{"formula": "monoclinic Sn2Sr5", "sg": "C2/c, No. 15", "xc": "PET-OMat-S (machine-learned potential)", "lowest optical phonon at the zone centre (negative if imaginary) [cm⁻¹]": 38.81}
{"formula": "monoclinic Y6N5F", "sg": "C2/m, No. 12", "xc": "SevenNet-0 (machine-learned potential)", "lowest optical phonon at the zone centre (negative if imaginary) [cm⁻¹]": 126.8}
{"formula": "orthorhombic InPt4", "sg": "Imma, No. 74", "xc": "PET-OMat-S (machine-learned potential)", "lowest optical phonon at the zone centre (negative if imaginary) [cm⁻¹]": 24.79}
{"formula": "tetragonal Ru4Y5Ca", "sg": "P4/mmm, No. 123", "xc": "DFT-PBEsol", "lowest optical phonon at the zone centre (negative if imaginary) [cm⁻¹]": 31.78}
{"formula": "hexagonal Rh3La2Ge", "sg": "P63/mmc, No. 194", "xc": "MACE-MPA-0 (machine-learned potential)", "lowest optical phonon at the zone centre (negative if imaginary) [cm⁻¹]": 34.36}
{"formula": "BiSb5SeTe8", "sg": "Cm", "xc": "PET-MAD-S 1.6+D3(BJ) (machine-learned potential)", "lowest optical phonon at the zone centre (negative if imaginary) [cm⁻¹]": 36.17}
{"formula": "tetragonal Co2RhFe3", "sg": "P4/mmm, No. 123", "xc": "PET-OMat-S (machine-learned potential)", "lowest optical phonon at the zone centre (negative if imaginary) [cm⁻¹]": 118.0}
{"formula": "orthorhombic Al9NbTi2", "sg": "Immm, No. 71", "xc": "DFT-PBEsol", "lowest optical phonon at the zone centre (negative if imaginary) [cm⁻¹]": 171.0}
{"formula": "tetragonal CoIrMo2", "sg": "P4/mmm, No. 123", "xc": "DFT-PBEsol", "lowest optical phonon at the zone centre (negative if imaginary) [cm⁻¹]": 121.9}
{"formula": "orthorhombic Rh3ScY2", "sg": "Cmmm, No. 65", "xc": "DFT-PBEsol", "lowest optical phonon at the zone centre (negative if imaginary) [cm⁻¹]": 87.78}
{"formula": "SrSiO3", "sg": "Pna21", "xc": "MACE-MPA-0 (machine-learned potential)", "lowest optical phonon at the zone centre (negative if imaginary) [cm⁻¹]": 17.33}
{"formula": "orthorhombic ordered W0.25Mo0.75C", "sg": "Pmn21, No. 31", "xc": "DFT-PBEsol", "lowest optical phonon at the zone centre (negative if imaginary) [cm⁻¹]": 140.3}
{"formula": "monoclinic In2Sc3Te6", "sg": "C2/m, No. 12", "xc": "DFT-PBEsol", "lowest optical phonon at the zone centre (negative if imaginary) [cm⁻¹]": 53.48}
{"formula": "tetragonal Ir2CaSiGe", "sg": "P4/nmm, No. 129", "xc": "DFT-PBEsol", "lowest optical phonon at the zone centre (negative if imaginary) [cm⁻¹]": 57.75}
{"formula": "rhombohedral CuNiF6", "sg": "R-3, No. 148", "xc": "DFT-PBEsol", "lowest optical phonon at the zone centre (negative if imaginary) [cm⁻¹]": 133.9}
{"formula": "tetragonal La2AsSe", "sg": "I41/amd, No. 141", "xc": "DFT-PBEsol", "lowest optical phonon at the zone centre (negative if imaginary) [cm⁻¹]": 74.89}
{"formula": "tetragonal Al2InZn2", "sg": "I4/mmm, No. 139", "xc": "PET-OMat-S (machine-learned potential)", "lowest optical phonon at the zone centre (negative if imaginary) [cm⁻¹]": 65.03}
{"formula": "orthorhombic AlPt5", "sg": "Cmmm, No. 65", "xc": "PET-MAD-S 1.6 (machine-learned potential)", "lowest optical phonon at the zone centre (negative if imaginary) [cm⁻¹]": 83.69}
{"formula": "trigonal ordered Ba0.5Ca0.5ZnSn", "sg": "P-3m1, No. 164", "xc": "DFT-PBEsol", "lowest optical phonon at the zone centre (negative if imaginary) [cm⁻¹]": 21.53}
{"formula": "tetragonal In4Ag", "sg": "I4/m, No. 87", "xc": "DFT-PBEsol", "lowest optical phonon at the zone centre (negative if imaginary) [cm⁻¹]": 18.02}
{"formula": "rhombohedral GdBaO3", "sg": "R-3c, No. 167", "xc": "DFT-PBEsol", "lowest optical phonon at the zone centre (negative if imaginary) [cm⁻¹]": -42.23}
{"formula": "orthorhombic ZrGe3", "sg": "Cmcm, No. 63", "xc": "PBEsol+D3(BJ)", "lowest optical phonon at the zone centre (negative if imaginary) [cm⁻¹]": 46.05}
{"formula": "monoclinic AlNi4Fe", "sg": "C2/m, No. 12", "xc": "MACE-MPA-0 (machine-learned potential)", "lowest optical phonon at the zone centre (negative if imaginary) [cm⁻¹]": 103.7}
{"formula": "rhombohedral Al7Ag", "sg": "R-3m, No. 166", "xc": "EAM (force field)", "lowest optical phonon at the zone centre (negative if imaginary) [cm⁻¹]": 40.45}
{"formula": "monoclinic Co7Nb2", "sg": "C2/m, No. 12", "xc": "DFT (r2SCAN)", "remark": "doubtful", "lowest optical phonon at the zone centre (negative if imaginary) [cm⁻¹]": 104.7}
{"formula": "tetragonal MgBaAsH", "sg": "P4/nmm, No. 129", "xc": "DFT (LDA)", "lowest optical phonon at the zone centre (negative if imaginary) [cm⁻¹]": 78.59}
{"formula": "monoclinic CuLaO3", "sg": "P21/c, No. 14", "xc": "SevenNet-0 (machine-learned potential)", "lowest optical phonon at the zone centre (negative if imaginary) [cm⁻¹]": 56.10}
{"formula": "AgSnSb", "sg": "F-43m", "xc": "SevenNet-0 (machine-learned potential)", "lowest optical phonon at the zone centre (negative if imaginary) [cm⁻¹]": 54.01}
{"formula": "orthorhombic NiHfSc", "sg": "Pnma, No. 62", "xc": "PET-OMat-S (machine-learned potential)", "lowest optical phonon at the zone centre (negative if imaginary) [cm⁻¹]": 64.05}
{"formula": "Fe6PdNi5", "sg": "Cmmm", "xc": "DFT (r2SCAN)", "lowest optical phonon at the zone centre (negative if imaginary) [cm⁻¹]": 123.4}
{"formula": "monoclinic AgBaI3", "sg": "C2/m, No. 12", "xc": "MACE-MPA-0 (machine-learned potential)", "lowest optical phonon at the zone centre (negative if imaginary) [cm⁻¹]": 16.35}
{"formula": "rhombohedral Cu4Ag2Pt", "sg": "R3m, No. 160", "xc": "MACE-MPA-0 (machine-learned potential)", "lowest optical phonon at the zone centre (negative if imaginary) [cm⁻¹]": 35.34}